DFT results

Cl-saturated Si(001)-(2×1) surface, reaction GeCl2(g) + Cl* → GeCl3* (insertion in a surface bond) at a surface Si atom, A_cell = 2.36 nm² by HSE06-D3(BJ)//r2SCAN+rVV10 (remark: its k-points omit Γ, so the gap may be too wide) => calculated pre-reaction bandgap of the thin slab with surface states included 2.28 eV, highest occupied level of the slab relative to the vacuum level before the reaction -6.70 eV, E_LUMO − E_vac of the slab before reaction -4.42 eV, calculated electronic gap of the thin slab model with its surface states in the TS structure 2.16 eV, calculated post-reaction bandgap of the thin slab with surface states included and the products still adsorbed 2.29 eV
H-terminated Ge(100)-(2×1) (one H per dimer atom), etch step (*Ge)2(*GeH)GeH + CF3(g) → (*Ge)2(*GeH)Ge• + CHF3(g) (CF3• taking H), A_cell = 1.28 nm² by r2SCAN+rVV10 (remark: its k-points omit Γ, so the gap may be too wide) => calculated pre-reaction bandgap of the thin slab with surface states 1.39 eV, calculated electronic band gap of the thin slab model at the end of the step, including surface states, with any evolved gas removed 0.75 eV